Calculations on HI adsorbed on Ru(0001) precovered with 3.1 Me-amd per nm² (1.59 nm² cell, Me-amd: N,N'-dimethylacetamidinate) with r²SCAN+rVV10//rev-vdW-DF2 (remark: the same calculation in rev-vdW-DF2 missed its lab check on clean surfaces) yield an adsorbate binding energy (negative = attractive) of -0.36 eV.
With r²SCAN+rVV10//rev-vdW-DF2, we obtain for C2H6 adsorbed on Al-terminated NiAl(100) (remark: the same calculation in rev-vdW-DF2 missed its lab check) an adsorbate binding energy (negative = attractive) of -0.18 eV and a formation energy ΔE_f with respect to gaseous CH₄ and H₂ of 0.62 eV.
Calculations on SiF₄ on a Si₀.₅Ge₀.₅(100) slab with Si-bound OH and Ge-bound H on each dimer, on alternating sides of the row (associative (non-dissociative) adsorption at 0.82 nm⁻²) with RPBE-D3//r²SCAN+rVV10 (remark: not checked against measurements; one random arrangement of the alloy) yield an electronic adsorption energy ΔE_ads, exothermic negative of -0.26 eV.
With optB88-vdW//rev-vdW-DF2, we obtain for N2O adsorbed on Rh(111) precovered with 3.0 PF3 per nm² (1.01 nm² cell) (remark: the same calculation in rev-vdW-DF2 missed its lab check on clean surfaces) an adsorbate binding energy (negative = attractive) of -0.57 eV and an adsorption energy difference from the bare surface (positive if weaker) of 0.01 eV.
Calculations on SiCl₄ adsorbed on Ni/Si-terminated NiSi(111) precovered with 1.9 (EtCp) per nm² (slab cell with a surface area of 1.54 nm²) with rev-vdW-DF2 (remark: this method missed its lab check on clean surfaces) yield an adsorbate binding energy (negative = attractive) of -0.46 eV.
With HSE06-D3//r²SCAN+rVV10, we obtain for atomic N adsorbed on hydroxylated α-Al2O3(0001), with 5.1 terminal OH and 5.1 bridging OH per nm² (areal density of adsorbates: 0.73 nm⁻²) (remark: not checked against measurements; at best metastable, as a reacted form is lower in r2SCAN+rVV10) an electronic adsorption energy ΔE_ads, exothermic negative of -0.07 eV and an adsorption energy referenced to half a gas-phase N₂ molecule of 4.84 eV.
With optB88-vdW//rev-vdW-DF2, we obtain for MoO2(acac)2 adsorbed on Mo(110) precovered with 1.7 acac per nm² (1.75 nm² cell, acac: acetylacetonate) (remark: the same calculation in rev-vdW-DF2 missed its lab check on clean surfaces; the search may have missed a lower arrangement of the layer) an adsorbate binding energy (negative = attractive) of -5.56 eV.
Calculations on Zr(NMe2)4 adsorbed on amorphous HfO2 with 6.7 F per nm² (associative (non-dissociative) adsorption at 0.84 nm⁻²) with HSE06-D3//r²SCAN+rVV10 (remark: not checked against measurements; one small patch, and a learned potential made the glass; the surface is metastable, as it has a lower form) yield an electronic adsorption energy ΔE_ads, exothermic negative of -3.00 eV.
With optB88-vdW//rev-vdW-DF2, we obtain for SiH₃N(CH₃)₂ on the Co/Si-terminated (100) surface of CoSi at an initial N(CH₃)₂ coverage of 3.4 nm⁻² (slab cell with a surface area of 1.17 nm²) (remark: the same calculation in rev-vdW-DF2 missed its lab check on clean surfaces; the layer rearranges into a higher form than its reference, and a lower one may exist; it may split as it lands) an adsorbate binding energy (negative = attractive) of -1.14 eV.
With r²SCAN+rVV10, we obtain for ZrCp(NMe2)3 adsorbed on bare bixbyite In2O3(111) (associative (non-dissociative) adsorption at 0.56 nm⁻²) (remark: not checked against measurements) an electronic adsorption energy ΔE_ads, exothermic negative of -2.91 eV.
Calculations on Al(CH3CH(CH2)CH3)3 adsorbed on Al-terminated θ-CuAl2(001) precovered with 7.1 Cl per nm² (slab cell with a surface area of 1.83 nm²) with rev-vdW-DF2 (remark: this method missed its lab check on clean surfaces; the surface itself rearranges; it may split as it lands) yield an adsorbate binding energy (negative = attractive) of -1.11 eV.
Calculations on WO2Cl2 adsorbed on Si-terminated tetragonal WSi2(112) precovered with 14.5 Si per nm² (1.24 nm² cell) with RPBE//rev-vdW-DF2 (remark: the same calculation in rev-vdW-DF2 missed its lab check on clean surfaces; the surface itself rearranges; the search may have missed a lower arrangement of the layer) yield an adsorbate binding energy (negative = attractive) of -1.10 eV.
With rev-vdW-DF2, we obtain for cyclo-CH(CH₂CH₃)CH₂CH₂CH₂CH₂ adsorbed on Ir(100) (remark: this method missed its lab check) an adsorbate binding energy (negative = attractive) of -0.92 eV and a formation energy ΔE_f with respect to gaseous CH₄ and H₂ of 3.71 eV.
With rev-vdW-DF2//r²SCAN+rVV10, we obtain for acetic acid adsorbed on GaN(10-10), with one NH2 on each top Ga and one H on each top N (associative (non-dissociative) adsorption at 1.01 nm⁻²) (remark: not checked against measurements; at best metastable, as a reacted form is lower in r2SCAN+rVV10) an electronic adsorption energy ΔE_ads, exothermic negative of -0.73 eV.
Calculations on Al(CH3)3 adsorbed on Al-terminated γ-TiAl(110) precovered with 17.5 Al per nm² (1.37 nm² cell) with RPBE//rev-vdW-DF2 (remark: the same calculation in rev-vdW-DF2 missed its lab check on clean surfaces; an adsorbed state may be short-lived) yield an adsorbate binding energy (negative = attractive) of -0.08 eV and an adsorption energy difference from the bare surface (positive if weaker) of 0.07 eV.
With rev-vdW-DF2//r²SCAN+rVV10, we obtain for OH on the fluorinated rutile GeO₂(110) surface carrying 5.6 terminal and 5.6 bridging F atoms per nm² (associative (non-dissociative) adsorption at 0.93 nm⁻²) (remark: not checked against measurements; depends on the slab's thickness) an electronic adsorption energy ΔE_ads, exothermic negative of -0.26 eV.
Calculations on SiH3N(CH3)2 adsorbed on Si-terminated CoSi2(111) precovered with 6.3 CH2CHCH2 per nm² (1.12 nm² cell) with optB88-vdW//rev-vdW-DF2 (remark: the same calculation in rev-vdW-DF2 missed its lab check on clean surfaces; the surface itself rearranges; the search may have missed a lower arrangement of the layer) yield an adsorbate binding energy (negative = attractive) of -0.57 eV.